Computed values

Crystal & Space group & Method & Computed band gap [eV] \\
\hline
Ge4RuP4 & P1 & HSE06 hybrid DFT & 1.9 \\